Computed values

formula	symmetry	case	method	remark	result
O-substituted 2H-MoS2 (P63/mmc, 2.08% of S replaced, N_O = 7.7×10²⁰ cm⁻³)	-	ordered uncharged dopants in a bulk layered crystal, r2SCAN+rVV10-optimized lattice of the undoped material, spin-orbit effects ignored	LAK on r2SCAN+rVV10 geometries	the same calculation in HSE06 missed its lab check; other states lie between the host-like edges	calculated change in the band gap on doping (between the host-like band edges) 0.011 eV
monoclinic gallium sesquioxide	-	Sr(Ga) defect, charge +1, spin 1, on the Ga site with 6 O at a mean 2.00 Å, about Cs symmetry, nucleus: Ga with 6 O at 1.93 to 2.07 Å, 2.07 Å from the atom with the most spin, mean of 2 alike	DD-PBE0 on HSE06 geometries	a lower, rearranged state exists	quadrupole coupling eQVzz/h of ⁶⁹Ga 15.3 MHz; net spin on the atom (in its Voronoi cell) -0.003 electrons
step Al(CH3)2* → Al(CH3)* + CH3* on the (001) surface of η2-CuAl (b < c < a) with Al/Cu termination	-	-	RPBE//rev-vdW-DF2	this method puts whole depositions too far uphill	reaction energy (each species adsorbed separately) -0.40 eV
amorphous W2C with one added Zn atom	-	relaxed from the largest voids, site-averaged	r2SCAN	this method missed its lab check; a learned potential made the glass; the glass settled further at some sites; some hops don't start from their lowest state; single hops understate the barrier to diffusion	barrier of the easiest single hop 2.23 eV; solution energy at the easiest hop's saddle (against bulk Zn) 3.38 eV
gaseous In(C7H13N2)(Me)2 (C7H13N2 has SMILES CN=C(C)C=C(C)[N-]C)	-	from the crystal with space group P21212, hypothetical packing copied from the Al analogue	rev-vdW-DF2	-	lowest harmonic wavenumber 8 cm-1
amorphous Si3N4 at surface coverages of 4.3 nm⁻² for NH2 and 4.3 nm⁻² for NH	-	band of the antisymmetric N-H stretch of hydrogen-bonded NH2 bonded to Si (one mode per cell) at the reacting site before the step N-H* + SiMe3(NMe2) → N-SiMe3* + HNMe2, computational cell 1.2 nm² in area	rev-vdW-DF2	such values missed their lab check in r2SCAN+rVV10; one small patch, and a learned potential made the glass	harmonic wavenumber 3533 cm-1
threefold-coordinated C atom (Si_3≡C•) near the interface of SiO2 on polar 4H-SiC faces	-	0.8 Å into the 4H-SiC from interface 2, the C face, (000-1), of 4H-SiC against SiO2, total charge +1, reaction: C-H → bare C + H on a nearby anion	HSE06	one path at one site in one model; this method missed its lab check	energy of the transition state relative to the neutral passivated site alone and a hole at the valence edge of 4H-SiC 2.25 eV
4H-carborundum	P6_3mc, #186	(V(Si) + H(i)) complex, Si(h) site, total magnetization 2 μ_B (q = -1) and 1 μ_B (q = -2), metastable structure at q = -2	HSE06	the spin is unsure; such barriers missed their lab check, and real ones can be far lower	Marcus capture barrier (electron capture at charge -1) 0.16 eV
indium gallium zinc oxide	P2/m, #10	(Al(Ga) + O(i)) complex, cation-ordered cell, M = 0 μB at charge +2, M = 1 μB at charge +1	HSE06	-	mass-weighted displacement ΔQ between the charge states (+2/+1) 9.08 amu^½ Å; largest displacement of an atom between the charge states (+2/+1) 0.90 Å
interstitial H near the HfO2/InP(001) interface, the InP being In-terminated	-	6.2 Å into the InP from interface 2, the lower cation-terminated (001) face of InP against HfO2, bonded to 1 P at charge +1, bonded to 1 In at charge -1	HISS	one site in one model; its depth differs with its charge; the same calculation in HSE06 missed its lab check	transition level above valence band of InP (+1/-1) 1.55 eV
polar orthorhombic (Pca21) ZrO2 with Sc on 12.5% of the cation sites and compensating vacancies on 3.12% of the O sites	-	(001) film at 0% biaxial strain, one quasi-random Zr28Sc4O62 cell, single domain, axis 1 the long one and 3 along the polarization as counted from fluorite	PBEsol	not checked against measurements	elastic constant C44 60 GPa; elastic constant C55 56 GPa; elastic constant C66 81 GPa
vacant O site near the interface of the HfO2/SiO2 stack on the (110) face of Si	-	in SiO2 (amorphous), 0.8 Å away from its boundary with the upper (110) side of the Si slab, interface no. 1, site with 2-fold silicon coordination	HISS	one site in one model; the same calculation in HSE06 missed its lab check	effective correlation energy U (charge +1) 0.46 eV
H elimination from AlH(N(CH3)2)* on Al-terminated Ni2Al3(10-11), yielding Al(N(CH3)2)* + H*	-	-	harmonic transition-state theory on RPBE//rev-vdW-DF2	an earlier saddle may be higher	log10 of the forward rate constant in s⁻¹ (200 °C) 7.4; log10 of the forward rate constant in s⁻¹ (300 °C) 8.4; log10 of the forward rate constant in s⁻¹ (400 °C) 9.1; log10 of the backward rate constant in s⁻¹ (300 °C, per site at unit coverages) 9.2
a-SiO2/(-201) β-Ga2O3 heterostructure	-	Si atom (bonded to 4 O at 1.57 to 1.79 Å; 3.3 Å from the defect's centre; 3.6 Å into the amorphous SiO2 from the interface) at an O vacancy (charge +2; 1.3 Å into the amorphous SiO2 from the interface) in a stack	r2SCAN ΔSCF on HSE06 geometries	atoms' shifts narrowly missed their lab check; one small model of the interface; includes a wider rearrangement of the stack; atoms move off their sites; the frozen core made Si's shifts 12% too large in test molecules	core-level Si 2p binding-energy shift (relative to the same atom without the defect) 1.01 eV
amorphous In-Ga-Zn-O (In:Ga:Zn = 10:1:1)	-	In atom (bonded to 4 O; to 5 O without the defect; 2.50 Å from the defect) at an O vacancy (charge +2; the missing O was bonded to 3 In; nearest metals In at 1.8 Å, In at 2.4 Å, In at 2.5 Å, In at 3.2 Å and In at 3.3 Å)	HSE06 on r2SCAN geometries	such values missed their lab check, which had only other elements; a learned potential made the glass	quadrupole coupling C_Q of ¹¹⁵In -335 MHz
unsupported (101) thin film of polar orthorhombic HfO2 (space group Pmn21) with a thickness of 6 metal-atom layers	-	indexed to 3.4 Å × 5.1 Å × 3.8 Å, 2 H2O on each surface per 26 Å² of cell area, surfaces labelled according to the as-cut polarization	HSE06 on r2SCAN+rVV10 geometries	not checked against measurements	energy of the crystal that it was cut from relative to the bulk monoclinic (P21/c) phase 135.6 meV per cation
amorphous In-Ga-Zn oxide (In:Ga:Zn = 3:2:1)	-	In atom (bonded to 6 O; 3.32 Å from the defect) at interstitial H (charge +1; as a hydroxyl; nearest metals Zn at 2.3 Å, Ga at 2.4 Å, In at 2.6 Å, Ga at 3.0 Å and In at 3.0 Å)	LAK on r2SCAN geometries	such values missed their lab check, which had only other elements; a learned potential made the glass	quadrupole coupling C_Q of ¹¹⁵In 251 MHz
GeSe2 (amorphous)	-	reaction Se-Se + HBr → Se-Br + H-Se of one molecule with one Se-Se bond, at one 2.41 Å bond picked for a low transition state, with the attacked Se bonded to 1 Ge and 1 Se, and the leaving Se to 1 Ge and 1 Se at an angle of 86° to the bond	PBE0-D3(BJ) on r2SCAN+rVV10 geometries	barely checked against measurements; a learned potential made the glass; probably about 0.2 eV too low, to judge by coupled cluster on molecules	transition-state energy (relative to the free gas and the empty glass) 0.70 eV; activation barrier (from the molecule's lowest state beside the bond) 1.10 eV
monolayer of ZrS2 atop a polar In2Te3 monolayer isostructural with α-In2Se3	-	cells: 2×2 on √3×√3, twist: 30°, polar layer: strained to match, dipole toward ZrS2, fourfold side at the interface	rev-vdW-DF2	not checked against measurements; rough, as the gap is nearly or fully closed; a negative gap means that bands overlap	calculated band gap -0.07 eV
clean Ge(111)-2×2 adatom surface	-	reaction B(CH3)3(g) → B(CH3)2* + CH3* (dissociative adsorption; B(CH3)2 goes to the Ge rest atom and CH3 to the Ge adatom) at an adatom and the nearest rest atom (bare Ge and bare Ge), slab model with a 1.66 nm² lateral cell	r2SCAN+rVV10	-	B-Ge distance at the transition state (a bond that the reaction forms) 2.18 Å; C-Ge distance at the transition state (a bond that the reaction forms) 2.22 Å; B-C distance at the transition state (a bond that the reaction breaks) 1.96 Å; lower bound on the transition state's imaginary frequency 544 cm-1
conversion of adsorbed HCOOH to adsorbed CHOH plus adsorbed oxygen on Ru(10-15) covered beforehand by 2.2 TMM per nm²	-	1.35 nm² cell, tmm: trimethylenemethane	harmonic transition-state theory on RPBE//rev-vdW-DF2	the layer rearranges into a lower form than its reference; an adsorbed state may be short-lived; the layer has a lower arrangement that the search missed; counts from the reactant's rearranged layer; the search may have missed a lower arrangement of the layer	log10 of the forward rate constant in s⁻¹ (200 °C) 5.1; log10 of the forward rate constant in s⁻¹ (300 °C) 6.4; log10 of the forward rate constant in s⁻¹ (400 °C) 7.4
α-cristobalite SiO2(101) with a single-silanol surface concentration of 4.9 × 10¹⁴ cm⁻²	-	reaction O-Pd(acac)* + N2H4 → O-Pd(NHNH2)* + Hacac (co-reactant's ligand exchange; following O-H* + Pd(acac)2 → O-Pd(acac)* + Hacac; the grafted Pd is bonded to one O and one OH of the surface), simulation box cross-sectional area: 1.63 nm2	rev-vdW-DF2//r2SCAN+rVV10	not checked against measurements; includes a rearrangement of the surface	adsorption energy before reaction (negative if bound) -1.78 eV
amorphous In-Ga-Zn oxide (In:Ga:Zn = 2:1:1)	-	O atom (bonded to 1 In and 2 Ga; 3.94 Å from the defect) at interstitial H (charge -1; as a hydroxyl; nearest metals Ga at 2.4 Å, In at 2.5 Å, Ga at 2.7 Å, Zn at 2.7 Å and In at 2.7 Å)	LAK on r2SCAN geometries	such values missed their lab check; a learned potential made the glass; metals trap two of the electrons, and in HSE06 such forms are almost never as stable as charge +1; includes a lasting rearrangement of the glass	quadrupole coupling C_Q of ¹⁷O 5.92 MHz
3C-SiC (space group F-43m) doped with 1.5×10²¹ cm⁻³ O occupying 3.12% of the C sites	-	periodically repeated neutral impurity with 3m point symmetry, at the pure host's r2SCAN lattice constants, SOC not included	r2SCAN	not checked against measurements; another form is close in energy, and other methods may prefer it	shift on doping of the lowest level into which the conduction band edge splits -0.558 eV; spectral weight of the lowest level into which the conduction band edge splits 30 %; shift on doping of the second-lowest level into which the conduction band edge splits 0.072 eV; spectral weight of the second-lowest level into which the conduction band edge splits 66 %